Y2FeGe4 in Amm2, #38 by r2SCAN meta-GGA -> volume 19.7 Å³ per atom
Hg2PdBr8 in C2/m, #12 by r2SCAN+rVV10 -> volume 30.0 Å³ per atom
Cd4MnTe5 in I-4, #82 by r2SCAN+rVV10 -> volume 33.9 Å³ per atom
Cs2BaOsO6 in Fm-3m, #225 by r2SCAN meta-GGA -> volume 18.3 Å³ per atom
BaAuIn2Ge in I4mm, #107 by r2SCAN meta-GGA -> volume 26.0 Å³ per atom
Sr3AlP3 in Cmce, #64 by r2SCAN+rVV10 -> volume 26.5 Å³ per atom
C14H24LiP in P-1, #2 by r2SCAN+rVV10 -> volume 8.4 Å³ per atom
Hf4MnGa3 in Pmm2, #25 by r2SCAN meta-GGA -> volume 18.4 Å³ per atom